| Compound | Space group | Method | Remark | Energy of mixing ΔE_mix (reference states: MgCd3Zn2S6 and MgCd3Zn2Te6, both in space group Cm) [meV per atom] |
|---|---|---|---|---|
| Cd3 Mg1 S2 Te4 Zn2 | Cm | DFT-LDA | doubtful: it includes the strain energy of another functional's geometry | 28.39 |